DFT results

When VAsBr in P3m1 (uniaxially strained by +2% along [1-100]) is calculated with r²SCAN+rVV10, the average DOS within approximately ±0.2 eV of the Fermi level is 0.529 states/eV per atom, the ⟨v<sub>F</sub>⟩ is 1.527 10⁵ m/s, the spin polarization near the Fermi level is 78.72 % and the largest local magnetic moment (spin contribution) is 1.113 μB.
When FeCo<sub>3</sub> in P4/mmm (+2% equibiaxial strain in (100)) is calculated with PW91, the average DOS within approximately ±0.2 eV of the Fermi level is 1.073 states/eV per atom, the ⟨v<sub>F</sub>⟩ is 3.017 10⁵ m/s, the spin polarization near the Fermi level is -68.28 % and the largest local magnetic moment (spin contribution) is 2.652 μB.
We ran PBEsol on Fe<sub>2</sub>Ni<sub>5</sub> in R-3m and found that its average DOS within approximately ±0.2 eV of the Fermi level is 1.381 states/eV per atom, its spin polarization near the Fermi level is -55.32 % and its largest local magnetic moment (spin contribution) is 2.358 μB.
When h-TiAl<sub>2</sub> (+2% strain along [010], no Poisson relaxation) is calculated with PBE, the average DOS within approximately ±0.2 eV of the Fermi level is 0.459 states/eV per atom, the strain energy E<sub>s</sub> is 3.976 meV/atom and the applied uniaxial stress (σ > 0 for tension) is 3.933 GPa.
When Hf2Nb2C3N in R3m (on the lattice of Hf2Zr2C3N) is calculated with LDA, the average DOS within approximately ±0.2 eV of the Fermi level is 0.373 states/eV per atom.
We ran PBEsol on WMn in Cmm2 and found that its average DOS within approximately ±0.2 eV of the Fermi level is 1.022 states/eV per atom, its spin polarization near the Fermi level is 44.60 % and its largest local magnetic moment (spin contribution) is 1.491 μB.
When ZrNb<sub>2</sub>N<sub>3</sub> in Immm (-2.4% equibiaxial strain in (100)) is calculated with PBE, the average DOS within approximately ±0.2 eV of the Fermi level is 0.400 states/eV per atom, the strain energy E<sub>s</sub> is 23.45 meV/atom and the avg. in-plane stress (+ = tension) is -13.20 GPa.
We ran PBE+D3(BJ) on HfPtSe2Te2 in Pm and found that its average DOS within approximately ±0.2 eV of the Fermi level is 0.238 states/eV per atom and its direction-averaged ω<sub>p</sub> is 1.781 eV.